| crystal | space group | system | experimental value | functional | remark | net magnetization [μ_B/atom] |
|---|---|---|---|---|---|---|
| Co6HgSn | R-3m | - | - | WC | - | 1.05 |
| FePt2Ni | P4/mmm | - | - | r2SCAN meta-GGA | - | 1.28 |
| C36 TiCo2 | P63/mmc | -1% uniaxial strain along [0001] | - | DFT (PBEsol) | - | 0.18 |
| LiV2O4 | P21/m | -1.5% uniaxial strain along [001] | - | DFT (PBE) | - | 0.43 |
| Fe2C | Pnnm | - | Fe2C (ε): saturation moment per atom 1.15 μB | DFT (PBEsol) | - | 1.01 |
| Fe3Ni2Co3Ga2 | P4mm | - | - | DFT (PBE) | - | 1.32 |
| LaFeAl2O6 | I-42m | - | - | r2SCAN meta-GGA | not the ground state | 0.50 |
| BiFeO3 | R3c | - | BiFeO3 (perovskite): saturation moment per atom 0.01 μB (in a saturating field, 5 K, weak ferromagnetism of canted antiferromagnet, epitaxial film, SQUID magnetometry) | DFT (PBEsol) | not the ground state; doubtful | 0.59 |